Relaxed structures from a DFT study of gaseous Ge(Me-amd)2; name: bis(N,N'-dimethylacetamidinato)germanium

They can include metastable forms and fragments. An ion may have rearranged or come apart. Learned potentials proposed many of the starting structures.

The neutral form of Ge(Me-amd)2 (8 C, 1 Ge, 18 H and 4 N atoms, singlet), relaxed in ωB97X-D3(BJ):
31
pbc="F F F"
Ge -1.453 0.112 -0.18
C -1.193 -3.034 1.412
N -0.869 -1.673 1.058
C -0.342 -0.831 1.912
C 0.128 -1.192 3.296
N -0.327 0.409 1.418
C 0.228 1.573 2.061
H -1.92 -3.107 2.243
H -0.298 -3.619 1.7
H -1.644 -3.535 0.542
H 0.69 -2.137 3.278
H -0.743 -1.338 3.955
H 0.762 -0.408 3.73
H 1.321 1.491 2.206
H -0.235 1.786 3.042
H 0.052 2.44 1.409
C 0.482 -1.628 -1.972
N -0.031 -0.382 -1.464
C 0.26 0.836 -1.923
C 1.101 1.098 -3.144
N -0.326 1.764 -1.206
C -0.344 3.152 -1.603
H 0.026 -2.446 -1.398
H 1.577 -1.713 -1.847
H 0.244 -1.79 -3.039
H 1.682 0.215 -3.438
H 0.449 1.381 -3.987
H 1.79 1.936 -2.964
H 0.671 3.587 -1.659
H -0.907 3.732 -0.856
H -0.833 3.318 -2.582

The cation of Ge(Me-amd)2 (8 C, 1 Ge, 18 H and 4 N atoms, charge +1, doublet), relaxed in ωB97X-D3(BJ):
31
pbc="F F F"
Ge -0.22 -0.12 -1.013
C 2.643 1.28 -1.842
N 1.735 0.387 -1.147
C 2.053 -0.66 -0.412
C 3.424 -1.111 -0.034
N 0.928 -1.291 -0.041
C 0.829 -2.462 0.806
H 2.049 1.994 -2.429
H 3.262 1.854 -1.134
H 3.301 0.737 -2.538
H 3.505 -1.177 1.061
H 3.603 -2.118 -0.441
H 4.195 -0.428 -0.411
H 1.333 -3.333 0.359
H -0.233 -2.71 0.934
H 1.255 -2.276 1.805
C -0.543 2.615 0.506
N -0.925 1.292 0.055
C -2.071 0.65 0.327
C -3.189 1.239 1.12
N -2.031 -0.549 -0.219
C -3.101 -1.528 -0.268
H 0.458 2.84 0.116
H -1.236 3.388 0.136
H -0.499 2.671 1.605
H -3.58 2.125 0.596
H -2.816 1.572 2.101
H -4.004 0.522 1.269
H -4.004 -1.127 -0.754
H -2.759 -2.391 -0.854
H -3.363 -1.886 0.741

The anion of Ge(Me-amd)2 (8 C, 1 Ge, 18 H and 4 N atoms, charge -1, doublet), relaxed in ωB97X-D3(BJ):
31
pbc="F F F"
Ge -0.99 -0.74 1.035
C 0.341 0.666 3.543
N -0.088 0.576 2.185
C -0.5 1.674 1.423
C -0.891 2.976 2.073
N -1.361 1.093 0.452
C -1.301 1.576 -0.904
H -0.361 1.217 4.206
H 0.446 -0.351 3.961
H 1.333 1.164 3.652
H -0.087 3.377 2.713
H -1.807 2.858 2.703
H -1.122 3.733 1.306
H -0.305 1.426 -1.377
H -2.04 1.041 -1.522
H -1.531 2.66 -0.961
C 1.957 -0.635 0.176
N 0.611 -1.028 -0.163
C 0.323 -1.588 -1.356
C 1.49 -2.013 -2.236
N -0.926 -1.721 -1.686
C -1.293 -2.383 -2.914
H 2.653 -1.492 0.291
H 1.915 -0.095 1.133
H 2.402 0.058 -0.566
H 2.21 -2.618 -1.663
H 2.032 -1.124 -2.599
H 1.163 -2.593 -3.108
H -0.929 -3.43 -2.993
H -0.948 -1.85 -3.826
H -2.394 -2.431 -2.977
